[r2SCAN meta-GGA] fcc Al Σ19(331)[1-10] STGB containing a solute Mg atom, solute swapped for an Al atom 3.9 Å from the plane of the boundary, one per 0.87 nm² of boundary area (remark: this method missed its lab check): dopant or impurity segregation energy, bulk Al substitutional site as zero (negative if trapped) = 0.01 eV